First-principles data

Calculations on LiFeHf2F11 (C2/m) with PBE+U yield a maximum local spin moment of 3.800 Bohr magnetons.